Computed values

| compound | space group | functional | result |
|---|---|---|---|
| LiPrSn | P63mc, No. 186 | DFT (r2SCAN) | interband contribution to ε_2 at 0.5 eV 15; interband contribution to ε_2 at 0.75 eV 20; interband contribution to ε_2 at 1 eV 18; interband contribution to ε_2 at 1.25 eV 19; interband contribution to ε_2 at 1.5 eV 18; interband contribution to ε_2 at 2 eV 17 |
| AgPd2Te3 | P-3m1, No. 164 | DFT (r2SCAN) | interband contribution to ε_2 at 0.5 eV 29; interband contribution to ε_2 at 0.75 eV 32; interband contribution to ε_2 at 1 eV 31; interband contribution to ε_2 at 1.25 eV 34; interband contribution to ε_2 at 1.5 eV 34; interband contribution to ε_2 at 2 eV 26 |
| ScPdAu4 | C2/m | DFT (r2SCAN) | interband contribution to ε_2 at 3 eV 15; interband contribution to ε_2 at 5 eV 8.4 |
| LaY5Rh6 | Immm, No. 71 | DFT (r2SCAN) | interband contribution to ε_2 at 0.5 eV 79; interband contribution to ε_2 at 0.75 eV 43; interband contribution to ε_2 at 1 eV 31; interband contribution to ε_2 at 1.25 eV 21; interband contribution to ε_2 at 1.5 eV 16; interband contribution to ε_2 at 2 eV 9.6 |
| La2PdAu4Ga3 | P-4m2, No. 115 | DFT (r2SCAN) | interband contribution to ε_2 at 0.5 eV 87; interband contribution to ε_2 at 0.75 eV 45; interband contribution to ε_2 at 1 eV 34; interband contribution to ε_2 at 1.25 eV 26; interband contribution to ε_2 at 1.5 eV 21; interband contribution to ε_2 at 2 eV 13 |
| BaTiCuAs2 | I-4m2, No. 119 | DFT (r2SCAN) | interband contribution to ε_2 at 0.5 eV 6.8; interband contribution to ε_2 at 0.75 eV 5.7; interband contribution to ε_2 at 1 eV 5.9; interband contribution to ε_2 at 1.25 eV 4.6; interband contribution to ε_2 at 1.5 eV 6.7; interband contribution to ε_2 at 2 eV 6.6 |
| Y6As5F | C2/m, No. 12 | DFT (r2SCAN) | interband contribution to ε_2 at 0.5 eV 16; interband contribution to ε_2 at 0.75 eV 7.5; interband contribution to ε_2 at 1 eV 4.2; interband contribution to ε_2 at 1.25 eV 2.7; interband contribution to ε_2 at 1.5 eV 2.2; interband contribution to ε_2 at 2 eV 3.9 |
| Ca2Zn3Al5 | Ibam, No. 72 | DFT (r2SCAN) | interband contribution to ε_2 at 3 eV 24; interband contribution to ε_2 at 5 eV 4.6 |
| CaCuAs2 | Cmcm | DFT (r2SCAN) | interband contribution to ε_2 at 0.5 eV 21; interband contribution to ε_2 at 0.75 eV 11; interband contribution to ε_2 at 1 eV 8.2; interband contribution to ε_2 at 1.25 eV 6.3; interband contribution to ε_2 at 1.5 eV 5.7; interband contribution to ε_2 at 2 eV 7.2 |
| Cu2Au7 | P-62m, No. 189 | DFT (r2SCAN) | interband contribution to ε_2 at 3 eV 7.6; interband contribution to ε_2 at 5 eV 4.7 |
| HfNiP2 | P4/nmm | DFT (r2SCAN) | interband contribution to ε_2 at 0.5 eV 58; interband contribution to ε_2 at 0.75 eV 51; interband contribution to ε_2 at 1 eV 46; interband contribution to ε_2 at 1.25 eV 36; interband contribution to ε_2 at 1.5 eV 30; interband contribution to ε_2 at 2 eV 19 |
| Ca3Ag2In | P4/mmm, No. 123 | DFT (r2SCAN) | interband contribution to ε_2 at 3 eV 6.5; interband contribution to ε_2 at 5 eV 3.3 |
| Sc8CP3Se3 | R-3m | DFT (r2SCAN) | interband contribution to ε_2 at 3 eV 8.6; interband contribution to ε_2 at 5 eV 8.1 |
| LaCoRhAs2 | P4/nmm | DFT (r2SCAN) | interband contribution to ε_2 at 0.5 eV 68; interband contribution to ε_2 at 0.75 eV 34; interband contribution to ε_2 at 1 eV 24; interband contribution to ε_2 at 1.25 eV 17; interband contribution to ε_2 at 1.5 eV 14; interband contribution to ε_2 at 2 eV 12 |
| LaPt4Al | Cmmm, No. 65 | DFT (r2SCAN) | interband contribution to ε_2 at 0.5 eV 84; interband contribution to ε_2 at 0.75 eV 52; interband contribution to ε_2 at 1 eV 41; interband contribution to ε_2 at 1.25 eV 33; interband contribution to ε_2 at 1.5 eV 25; interband contribution to ε_2 at 2 eV 20 |
| HfTiCSe | P63mc, No. 186 | DFT (r2SCAN) | interband contribution to ε_2 at 0.5 eV 46; interband contribution to ε_2 at 0.75 eV 39; interband contribution to ε_2 at 1 eV 35; interband contribution to ε_2 at 1.25 eV 29; interband contribution to ε_2 at 1.5 eV 19; interband contribution to ε_2 at 2 eV 9.5 |
| La4ScMg | P4/mmm, No. 123 | DFT (r2SCAN) | interband contribution to ε_2 at 0.5 eV 72; interband contribution to ε_2 at 0.75 eV 52; interband contribution to ε_2 at 1 eV 47; interband contribution to ε_2 at 1.25 eV 46; interband contribution to ε_2 at 1.5 eV 33; interband contribution to ε_2 at 2 eV 21 |
| NbAgIn2 | P4/mmm, No. 123 | DFT (r2SCAN) | interband contribution to ε_2 at 3 eV 15; interband contribution to ε_2 at 5 eV 14 |
| AgPd3O6 | Cmmm, No. 65 | DFT (r2SCAN) | interband contribution to ε_2 at 0.5 eV 2.7; interband contribution to ε_2 at 0.75 eV 2.1; interband contribution to ε_2 at 1 eV 4.7; interband contribution to ε_2 at 1.25 eV 8.8; interband contribution to ε_2 at 1.5 eV 13; interband contribution to ε_2 at 2 eV 14 |
| Hf6NbIn5 | Cmmm | DFT (r2SCAN) | interband contribution to ε_2 at 3 eV 16; interband contribution to ε_2 at 5 eV 9.6 |
| La2Cu3Zn5 | P-4m2, No. 115 | DFT (r2SCAN) | interband contribution to ε_2 at 3 eV 7.5; interband contribution to ε_2 at 5 eV 6.6 |
| Li2ScSbO | P4/mmm, No. 123 | DFT (r2SCAN) | interband contribution to ε_2 at 3 eV 9.3; interband contribution to ε_2 at 5 eV 6.3 |
| Ru2CrSb | Fm-3m, No. 225 | DFT (r2SCAN) | interband contribution to ε_2 at 0.5 eV 18; interband contribution to ε_2 at 0.75 eV 17; interband contribution to ε_2 at 1 eV 18; interband contribution to ε_2 at 1.25 eV 18; interband contribution to ε_2 at 1.5 eV 20; interband contribution to ε_2 at 2 eV 28 |
| Nb7P4 | C2/m, No. 12 | DFT (r2SCAN) | interband contribution to ε_2 at 3 eV 17; interband contribution to ε_2 at 5 eV 11 |